Relaxed structures from a DFT study of the etch step (*O)SiF3 + HF(g) → *OH + SiF4(g) (HF breaking the last Si-O back bond; once the site has reacted with 2 HF; the site also has a dative bond to *NH2) on amorphous Si2N2O with 1.7 NH2, 3.4 OH and 3.4 NH per nm²

They can include metastable forms, forms that only their symmetry keeps from distorting, and reference structures, such as a clean host or a free molecule. Many lattices were held, and may come from another functional. Learned potentials proposed many of the starting structures, and made any amorphous part.

A slab (4 F, 26 H, 38 N, 17 O and 35 Si atoms), relaxed in r2SCAN+rVV10 with the first 43 atoms held:
120
Lattice="10.922 0 0 0.0679 10.7905 0 0 0 27.5" pbc="T T F"
H 0.708 9.594 6
H 10.115 7.177 6.79
N 0.896 10.101 6.853
H 7.609 5.787 6.981
H 4.85 7.588 7.139
H 3.106 3.447 7.18
H 0.412 4.178 7.151
H 6.426 8.573 7.28
H 3.903 5.499 7.486
H 7.761 3.693 7.649
O 9.733 1.228 7.785
H 4.053 0.94 7.923
N 7.094 8.241 7.956
Si 10.594 10.637 7.956
N 2.712 3.195 8.079
Si 4.576 6.609 8.206
Si 7.427 6.565 8.23
Si 10.137 7.73 8.165
N 9.49 9.339 8.226
N 7.232 0.273 8.261
Si 1.631 9.395 8.302
H 3.095 9.39 8.338
N 7.762 3.069 8.437
Si 1.142 3.917 8.402
H 6.286 0.528 8.525
Si 8.35 1.501 8.583
N 0.922 7.84 8.628
Si 3.59 1.934 8.909
Si 7.85 9.495 8.861
N 6.018 6.035 9.082
N 8.939 6.819 9.06
N 0.775 10.541 9.269
N 3.588 7.161 9.469
O 0.424 2.97 9.571
N 1.164 5.246 9.554
Si 1.85 6.815 9.665
O 4.874 2.335 9.835
O 2.588 1.441 10.069
Si 8.107 3.356 10.133
N 8.503 1.684 10.305
N 9.365 4.446 10.44
Si 9.002 6.091 10.548
Si 0.161 4.258 10.594
Si 1.469 0.427 10.611
N 7.66 9.667 10.608
Si 6.16 5.459 10.721
N 6.685 3.827 10.955
Si 3.831 7.161 11.191
Si 7.77 0.547 11.266
Si 5.55 2.575 11.308
O 10.336 6.615 11.276
N 2.099 7.235 11.35
O 2.454 10.004 11.262
N 7.518 6.319 11.361
O 4.793 5.877 11.491
N 0.484 1.027 11.915
N 6.261 1.109 11.968
Si 1.799 8.757 12.063
N 0.135 9.1 12.086
O 4.381 8.344 12.169
O 4.593 3.375 12.33
N 0.404 4.016 12.333
Si 7.962 9.218 12.307
Si 10.409 7.634 12.545
N 8.813 10.728 12.538
Si 10.483 10.613 12.714
Si 0.854 2.421 12.889
Si 7.979 6.435 12.996
N 8.815 7.919 12.969
Si 5.894 0.16 13.434
N 2.457 2.374 13.425
N 6.608 9.304 13.368
Si 3.768 3.448 13.716
Si 10.673 5.034 13.686
N 8.932 5.173 13.731
N 0.324 6.691 13.679
N 2.299 8.618 13.725
Si 3.956 8.99 13.658
N 4.261 10.698 13.706
O 10.885 2.116 14.244
N 6.789 6.42 14.194
O 3.499 4.93 14.333
O 10.756 10.437 14.333
Si 3.255 1.174 14.432
O 6.617 0.89 14.707
O 6.929 3.515 14.659
Si 1.347 7.594 14.722
Si 6.427 8.072 14.651
Si 7.576 4.979 14.834
N 4.438 2.376 14.885
N 4.768 8.226 14.936
H 1.087 3.819 15.198
N 0.336 4.501 15.232
Si 0.316 0.883 15.258
Si 6.069 2.287 15.368
N 2.016 0.693 15.506
H 10.873 9.089 15.518
H 1.323 5.66 15.763
N 2.101 6.427 15.823
H 10.564 4.085 15.856
H 4.37 8.068 15.85
O 0.52 8.391 15.881
F 5.225 4.867 16.045
Si 3.666 5.408 15.957
O 7.382 8.349 15.951
H 7.491 9.271 16.21
H 2.248 0.107 16.301
N 8.019 5.178 16.532
O 10.447 0.921 16.649
H 8.47 6.077 16.703
H 1.988 6.847 16.747
H 10.028 1.766 16.918
H 8.746 4.185 16.911
F 2.977 4.276 16.859
N 6.26 2.199 17.045
F 4.136 6.575 17.038
H 7.171 5.159 17.1
F 9.395 3.289 17.158
H 7.176 2.109 17.463
H 5.623 2.711 17.636
